Crystal	Space group	Case	Theory	Density of states within about 0.4 eV of the Fermi energy [states/eV per atom]
ZrCu₄Al	F4̄3m	Cd_Al, 12.5% Cd	HISS	0.402
La₅PdCu₂	Fmmm	neutral La_Cu, 32-atom cell	DFT-r2SCAN	1.079